Calculated properties

Formula, Symmetry, System, Theory, Remark, Result
SrZn2Sn2, "P21/m, monoclinic", "(100) face, 14.0 Å thin film", HSE06, doubtful: it includes the strain energy of another functional's geometry, γ_surf 0.59 J m⁻²
PuCu2Si2, "I4/mmm, tetragonal", -, LDA, not the ground state, "near-Fermi-level density of states (DOS, window half-width ≈ 0.4 eV) 1.457 states/eV per atom; spin polarization near the Fermi level 81.02 %; highest spin moment of any atom 4.732 Bohr magnetons"